r2SCAN+rVV10//rev-vdW-DF2 predicts that the reaction Ru(C2H5)Cp(CO)2* → Ru(cyclo[CCHCHCHCH])(C2H5)(CO)2* + H* on Ru(0001) precovered with 1.9 (Cp) per nm² (lateral cell area: 1.59 nm²) (remark: the same calculation in rev-vdW-DF2 missed its lab check on clean surfaces' barriers) has an energy barrier for the surface reaction from the adsorbed initial state of 0.22 eV, a transition-state energy relative to the gas-phase reactant of -3.09 eV and an ETS(covered) − ETS(clean), both relative to the gas phase of 0.08 eV.
RPBE//rev-vdW-DF2 predicts that CH3C(CH3)N* → CH3C(CH2)N* + H* on Mo(111) has an energy barrier for the surface reaction from the adsorbed initial state of 0.33 eV.